Within DFT-r2SCAN, Y3InO6 (R-3, rhombohedral) is found to have a formation energy of -3.4 eV/atom.
The (11-20) surface of Cu2ZrSn (P63/mmc) was studied in DFT-r2SCAN (remark: on (11−20), next to Cu and Zr), where its DFT-r2SCAN reaction barrier for CO2 dissociation from the adsorbed molecular precursor equals 0.76 eV, its DFT-r2SCAN energy of side-by-side CO2 dissociation products equals -1.95 eV and its TS energy for CO2 bond scission calculated with the r2SCAN meta-GGA equals -1.09 eV.
HfSiO4 (I41/amd) was studied in DFT-r2SCAN, where its position of the hole polaron level relative to the valence band edge equals 1.35 eV and its self-trapping energy of the hole polaron equals 0.363 eV.
Within r²SCAN+U ΔSCF, scaled to measurement, Gd(SeO3)Cl (Pnma, orthorhombic) is found to have an estimated lowest 4f→5d absorption energy of Ce³⁺ of 3.70 eV.
Within DFT-r2SCAN, LaNi2B2 (I4/mmm, tetragonal) is found to have a crystal density of 6.86 g/cm^3, a decomposition energy (negative if stable) of 96 meV/atom, a cohesive energy per atom of 5.52 eV/atom and a density of states at the Fermi energy of 0.67 per eV per atom.
Ba24NiZr5O36 (P-3, trigonal) was studied in DFT-r2SCAN, where its mean atomic volume equals 18 Å³ per atom.
Within DFT-HSE06, SrMo2O5(SeO3)2 (P-1, triclinic) is found to have a calculated minimum direct energy gap of 4.15 eV, a calculated band gap including spin-orbit coupling of 4.07 eV, a crystal density of 3.97 g/cm^3 and a decomposition energy (negative if stable) of -18 meV/atom.
A neutral O vacancy defect (VO) in CrThSbO6 (P-31c, trigonal) (O-rich) was studied in r²SCAN+U, where its formation energy equals 4.6 eV.
Within HSE06+D3, LiAlTeSe (Cc, monoclinic) is found to have a mean atomic volume of 25 Å³ per atom.
NbWSeS3 (Pm, monoclinic) was studied in r²SCAN+rVV10, where its mean atomic volume equals 19 Å³ per atom.
Within DFT-r2SCAN, MnCo2Al8 (Cmmm, orthorhombic) (remark: with most of the surface rearranged) is found to have a crystal elongation from the Wulff construction of 1.01, a Wulff shape flatness of 1.045, a dominant facet family's share of the equilibrium crystal shape (ECS) area of 27 %, a ⟨γ⟩_Wulff of 1.36 J/m^2, a formation energy ΔE_f for a 5 nm crystallite of 0.009 eV/atom and a Wulff shape sphericity Ψ of 0.95.
Sc5SnTe5 (C2/m, monoclinic) was studied in r²SCAN+rVV10, where its mean atomic volume equals 27 Å³ per atom.
Within r²SCAN+U, SrBiFeTiO6 (P2_1, monoclinic) is found to have a bulk modulus K of 125 GPa.
ScNi5 (P6/mmm, hexagonal) was studied in DFT-r2SCAN, where its G-modulus equals 86 GPa and its Young's modulus E equals 222 GPa.
the ordered Sr0.2Ca0.8O (10-110) surface (R-3m, rhombohedral) was studied in r²SCAN+rVV10, where its semilocal IP equals 4.25 eV and its χ (semilocal DFT) equals 0.31 eV.
Within HSE06+D3, wurtzite-derived Zn2PN3 is found to have a mean atomic volume of 10 Å³ per atom.
CoIr3 (I4/mmm) was studied in DFT-r2SCAN, where its site magnetic moment (max.) equals 2.09 Bohr magnetons, its J_s equals 0.57 T, its abs((N_↑ − N_↓)/(N_↑ + N_↓)) at E_F equals 22 % and its energy change from FM to the most stable non-FM ordering equals 76 meV per magnetic atom.
Within BEEF-vdW, on RPBE's structures, the half-Heusler TiPdSn (110) surface (F-43m, cubic) (slab: large) is found to have an E_ads of NH3 (BEEF-vdW) of -1.12 eV.
zincblende CdTe (against: water) was studied in G0W0 from r²SCAN, where its bandgap calculated with G0W0 equals 1.74 eV. Experiment gives it a band gap of 1.5 eV (bulk).
Within DFT-r2SCAN, the Nb5B6 (101) surface (Cmmm, orthorhombic) is found to have a γ_surf of 3.0 J/m^2.
Within DFT-PBEsol, CsIr2O6 (Fd-3m) is found to have a net spin moment of 0.1 μB per atom.
Within HSEsol, Pb7CdSn8Te16 (Cm, monoclinic) is found to have a mean atomic volume of 32 Å³ per atom.
Within DD-r²SCANH with spin-orbit coupling, skutterudite Sn3Ir2Se3 is found to have a minimum direct energy gap less the fundamental gap with the dielectric-dependent hybrid DD-r²SCANH of 0.00 eV.
CrTa2S6 (P-31m) was studied in r²SCAN+rVV10, where its crystal density equals 5.76 g/cm^3, its decomposition energy (negative if stable) equals 13 meV/atom, its cohesive energy per atom equals 5.43 eV/atom and its density of states at the Fermi energy equals 0.25 per eV per atom.